r²SCAN run on cubic Fe₂MnSi (Fm3̄m, no. 225) finished: flat-surface absorptance averaged over the solar spectrum = 46 %, visible light transmittance of a film 10 nm thick = 20 %, −Re(ε)/Im(ε) at a wavelength of 633 nm = 0.00, spectral reflectance at 633 nm = 49 %, average interband ε_2 from 800 to 2500 nm = 29.5, average C_abs/V of a small sphere in water (λ = 700–1350 nm) = 4.7 μm² per μm³
r²SCAN run on orthorhombic B₁₁Ta₈ (Imm2, no. 44) finished: flat-surface absorptance averaged over the solar spectrum = 43 %, visible light transmittance of a film 10 nm thick = 21.4 %, −Re(ε)/Im(ε) at a wavelength of 555 nm = 0.00, spectral reflectance at 555 nm = 52 %, absolute reflectance anisotropy between polarizations at 555 nm = 4 points
r²SCAN run on cubic SnYZr₂ (Fm3̄m, no. 225) finished: flat-surface absorptance averaged over the solar spectrum = 43 %, visible light transmittance of a film 10 nm thick = 30 %, −Re(ε)/Im(ε) at a wavelength of 633 nm = 0.21, spectral reflectance at 633 nm = 55 %, CIELAB a* − b* = -6.9
r²SCAN run on W6Fe6C (Fd-3m) finished: flat-surface absorptance averaged over the solar spectrum = 37 %, visible light transmittance of a film 200 nm thick = 0.00 %, −Re(ε)/Im(ε) at a wavelength of 555 nm = 0.03, spectral reflectance at 555 nm = 58 %, absolute reflectance anisotropy between polarizations at 555 nm = 0 points
r²SCAN run on cubic Cr₃N₄Ti (Pm3̄m, no. 221) finished: flat-surface absorptance averaged over the solar spectrum = 57 %, visible light transmittance of a film 10 nm thick = 39 %, −Re(ε)/Im(ε) at a wavelength of 633 nm = 0.00, spectral reflectance at 633 nm = 36 %, average interband ε_2 from 800 to 2500 nm = 7.5, average C_abs/V of a small sphere in water (λ = 700–1350 nm) = 12.13 μm² per μm³
r²SCAN run on hexagonal Be₂Mn (P6₃/mmc, no. 194) finished: flat-surface absorptance averaged over the solar spectrum = 43 %, visible light transmittance of a film 10 nm thick = 24 %, −Re(ε)/Im(ε) at a wavelength of 633 nm = 0.00, spectral reflectance at 633 nm = 54 %, average interband ε_2 from 800 to 2500 nm = 43.9, average C_abs/V of a small sphere in water (λ = 700–1350 nm) = 4.5 μm² per μm³
r²SCAN run on hexagonal Mn₃Pt (P6₃/mmc, no. 194) finished: flat-surface absorptance averaged over the solar spectrum = 44 %, visible light transmittance of a film 10 nm thick = 20 %, −Re(ε)/Im(ε) at a wavelength of 633 nm = 0.00, spectral reflectance at 633 nm = 54 %, average interband ε_2 from 800 to 2500 nm = 30.4, average C_abs/V of a small sphere in water (λ = 700–1350 nm) = 5.0 μm² per μm³
r²SCAN run on Mn₂Nb Laves phase finished: flat-surface absorptance averaged over the solar spectrum = 40 %, visible light transmittance of a film 10 nm thick = 16 %, −Re(ε)/Im(ε) at a wavelength of 633 nm = 0.00, spectral reflectance at 633 nm = 60 %, average interband ε_2 from 800 to 2500 nm = 46.2, average C_abs/V of a small sphere in water (λ = 700–1350 nm) = 3.3 μm² per μm³
r²SCAN run on tetragonal CoGeLa (P4/nmm, no. 129) finished: flat-surface absorptance averaged over the solar spectrum = 51 %, visible light transmittance of a film 200 nm thick = 0.00 %, −Re(ε)/Im(ε) at a wavelength of 555 nm = 0.00, spectral reflectance at 555 nm = 42 %
r²SCAN run on trigonal GeS₄Sb₄ (P3̄m1, no. 164), wavelength: 633, thickness: 10 finished: flat-surface absorptance averaged over the solar spectrum = 48 %, visible light transmittance of a film 10 nm thick = 15 %, width of the hyperbolic energy window = 0.00 eV, absolute reflectance anisotropy between polarizations at 633 nm = 6 points
r2SCAN+rVV10 run on tetragonal Sb₄TaV₄ (I4/m, no. 87) finished: flat-surface absorptance averaged over the solar spectrum = 48 %, visible light transmittance of a film 10 nm thick = 23 %, −Re(ε)/Im(ε) at a wavelength of 633 nm = 0.00, spectral reflectance at 633 nm = 51 %
r²SCAN run on rhombohedral Bi₃Cu₂O₁₄Sb₃ (R3̄m, no. 166) finished: flat-surface absorptance averaged over the solar spectrum = 83 %, visible light transmittance of a film 200 nm thick = 48 %, −Re(ε)/Im(ε) at a wavelength of 555 nm = 0.00, spectral reflectance at 555 nm = 18 %
r²SCAN run on D019 InNi₃ finished: flat-surface absorptance averaged over the solar spectrum = 33 %, visible light transmittance of a film 10 nm thick = 25.7 %, −Re(ε)/Im(ε) at a wavelength of 555 nm = 0.58, spectral reflectance at 555 nm = 63 %